Computed values

* VW4Mo4 [Fmmm, orthorhombic]: r²SCAN crystallographic density Dx 13.94 g/cm³, E_compound − E_competing phases 6 meV per atom, cohesive energy 6.61 eV atom⁻¹, N(EF) 0.39 per eV per atom
* Cu13Ge2 [P-1, triclinic], (11-2) surface plane: r²SCAN surface energy σ 1.31 J m-2
* Cu2SiSe3 [Cc, monoclinic]: r2SCAN+rVV10 average volume per atom 20.4 Å³/atom
* Ba15PbO4F24 [Cm, monoclinic]: PBE0 crystallographic density Dx 4.90 g/cm³, E_compound − E_competing phases 54 meV per atom
* BaSr2RhO5 [Immm, orthorhombic]: r²SCAN crystallographic density Dx 6.06 g/cm³, E_compound − E_competing phases -1 meV per atom, cohesive energy 5.19 eV atom⁻¹
* Hg2BeTe3 [Imm2, orthorhombic]: r2SCAN+rVV10 crystallographic density Dx 7.32 g/cm³, E_compound − E_competing phases 26 meV per atom, cohesive energy 2.38 eV atom⁻¹
* In6ReO12 [R-3, rhombohedral]: r²SCAN average volume per atom 12.3 Å³/atom
* ZnGeAsP [Cc, monoclinic]: r²SCAN net spin moment 0.00 Bohr magnetons per atom